DFT results

MgTiNiCu in F-43m
functional: r²SCAN
real relative permittivity (n² − k²) at 633 nm: 2.9
imaginary relative permittivity (2nk) at 633 nm: 20

La4Pt3 in R-3c
functional: r²SCAN
real relative permittivity (n² − k²) at 633 nm: -8.4
imaginary relative permittivity (2nk) at 633 nm: 15

half-Heusler CoMnTe
functional: r²SCAN
real relative permittivity (n² − k²) at 633 nm: 11
imaginary relative permittivity (2nk) at 633 nm: 12

tetragonal rubidium (Rb) in I41/amd
functional: r²SCAN
real relative permittivity (n² − k²) at 633 nm: -2.4
imaginary relative permittivity (2nk) at 633 nm: 0.42

Hf2ZrCu4Ge4 in Immm
functional: r²SCAN
real relative permittivity (n² − k²) at 633 nm: 12
imaginary relative permittivity (2nk) at 633 nm: 18

orthorhombic Mg3PdZn2 in Cmmm
functional: r²SCAN
real relative permittivity (n² − k²) at 633 nm: -26
imaginary relative permittivity (2nk) at 633 nm: 17

RuZn13 in C2/m
functional: r²SCAN
real relative permittivity (n² − k²) at 633 nm: 0.40
imaginary relative permittivity (2nk) at 633 nm: 31

tetragonal Pd4Pt5Ga4 in I4/m
functional: r²SCAN
real relative permittivity (n² − k²) at 633 nm: -5.7
imaginary relative permittivity (2nk) at 633 nm: 20

tetragonal Pd9AgZn2 in P4/mmm
functional: r²SCAN
real relative permittivity (n² − k²) at 633 nm: -10
imaginary relative permittivity (2nk) at 633 nm: 18

Ca3Rh4Ga2 in C2/m
functional: r²SCAN
real relative permittivity (n² − k²) at 633 nm: -2.0
imaginary relative permittivity (2nk) at 633 nm: 16

fcc scandium dihydride
functional: r²SCAN
real relative permittivity (n² − k²) at 633 nm: 6.4
imaginary relative permittivity (2nk) at 633 nm: 8.5

rhombohedral trinickel disulfide
functional: r²SCAN
real relative permittivity (n² − k²) at 633 nm: -8.6
imaginary relative permittivity (2nk) at 633 nm: 15

Rh4Zn2InSn in P4/mmm
functional: r²SCAN
real relative permittivity (n² − k²) at 633 nm: 2.8
imaginary relative permittivity (2nk) at 633 nm: 21

tetragonal Ti3VCo2 in P4/mmm
functional: r²SCAN
real relative permittivity (n² − k²) at 633 nm: 6.5
imaginary relative permittivity (2nk) at 633 nm: 23

tetragonal La4NiBi2 in I4/mmm
functional: r²SCAN+rVV10
real relative permittivity (n² − k²) at 633 nm: 8.4
imaginary relative permittivity (2nk) at 633 nm: 13

KIn4 in I4/mmm
functional: r²SCAN
real relative permittivity (n² − k²) at 633 nm: -0.28
imaginary relative permittivity (2nk) at 633 nm: 26

trigonal Mg4Pd3Pt2 in P-3m1
functional: r²SCAN
real relative permittivity (n² − k²) at 633 nm: -9.4
imaginary relative permittivity (2nk) at 633 nm: 14

tetragonal Ba2Pd4InSb3 in P-4m2
functional: r²SCAN
real relative permittivity (n² − k²) at 633 nm: -5.4
imaginary relative permittivity (2nk) at 633 nm: 9.2

SrPt2InSb in P21/m
functional: r²SCAN
real relative permittivity (n² − k²) at 633 nm: -6.1
imaginary relative permittivity (2nk) at 633 nm: 14

cubic PaGe3 in Pm-3m
functional: r²SCAN
real relative permittivity (n² − k²) at 633 nm: -0.27
imaginary relative permittivity (2nk) at 633 nm: 22

tetragonal CaNbVIr2 in I-4m2
functional: r²SCAN
real relative permittivity (n² − k²) at 633 nm: 6.1
imaginary relative permittivity (2nk) at 633 nm: 17

CaPd7Sb2 in I4/mmm
functional: r²SCAN
real relative permittivity (n² − k²) at 633 nm: -3.7
imaginary relative permittivity (2nk) at 633 nm: 19

cubic RuPd7 in Fm-3m
functional: r²SCAN
real relative permittivity (n² − k²) at 633 nm: -20
imaginary relative permittivity (2nk) at 633 nm: 21

orthorhombic Ba3Pd3Sn in Cmcm
functional: r²SCAN
real relative permittivity (n² − k²) at 633 nm: 0.83
imaginary relative permittivity (2nk) at 633 nm: 11